Simulation summary

## amorphous Ge₃₆Sb₁₅Se₄₄S₅ (at.%)
r2SCAN+rVV10 results
remark: a learned potential made the glass
ρ: 4.838 g/cc
elastic modulus: 25.6 GPa
mean coordination number ⟨r⟩: 2.89
average bond length: 2.514 Å
formation energy: -0.116 eV/atom

## amorphous C₁₄N₂₅Si₆₁ (density 2.700 g/cm³)
r2SCAN results
remark: a learned potential made the glass
static relative permittivity: 12.7

## amorphous Ge₃₅As₃₀S₃₅ (at.%)
r2SCAN results
remark: a learned potential made the glass
static relative permittivity: 13.9

## amorphous In₂O₃–SnO₂–GeO₂–ZrO₂ (26.6 mol% In₂O₃, 34.2 mol% SnO₂, 22.8 mol% GeO₂, 16.5 mol% ZrO₂)
r2SCAN+rVV10 results
remark: a learned potential made the glass
ρ: 6.161 g/cc
elastic modulus: 106 GPa
cation coordination number (mean): 5.57
average bond length: 2.076 Å
formation energy: -2.02 eV/atom

## amorphous Ge₉Sb₁₀Se₈₁ (at.%)
r2SCAN with HSE06's shift results
remark: a learned potential made the glass
index of refraction at 1550 nm: 2.775

## amorphous Si61B30Zr9 oxide
r2SCAN results
remark: a learned potential made the glass
static relative permittivity: 4.23

## amorphous Co₆₇Ta₁₉Nb₁₄ (at.%)
r2SCAN results
remark: a learned potential made the glass
ρ: 11.06 g/cc
mean coordination number ⟨r⟩: 12.4
average bond length: 2.653 Å
formation energy: 0.0424 eV/atom

## amorphous In₂O₃–GeO₂–Ga₂O₃–SnO₂ (29.3 mol% In₂O₃, 35.7 mol% GeO₂, 13.6 mol% Ga₂O₃, 21.4 mol% SnO₂)
r2SCAN with HSE06's shift results
remark: a learned potential made the glass
calculated Tauc gap energy E_T: 2.58 eV
index of refraction at 633 nm: 1.980